Formula & Symmetry & System & Functional & Remark & Result \\
\hline
Al3Ag intermetallic & P4/mmm, no. 123 & - & DFT (PBE) & doubtful & Fermi velocity averaged over the Fermi surface 9.419 10⁵ m/s \\
3C-silver & - & - & PBE+SOC & - & Fermi velocity averaged over the Fermi surface 14.19 10⁵ m/s \\
B2 cobalt aluminide & Pm-3m, no. 221 & +0.75% uniaxial strain along [110] & BLYP & doubtful & Fermi velocity averaged over the Fermi surface 2.745 10⁵ m/s \\
AgGa & P-6m2 & - & PBE+D3(BJ) & - & Fermi velocity averaged over the Fermi surface 11.61 10⁵ m/s; intraband plasma frequency ωp (isotropic average) 7.722 eV; Drude plasma frequency for light polarized in the basal plane 7.693 eV; c-axis Drude plasma frequency 7.780 eV; direction-averaged ρλ 10.43 10⁻¹⁶ Ω m²; ρ0λ within the basal plane 10.38 10⁻¹⁶ Ω m² \\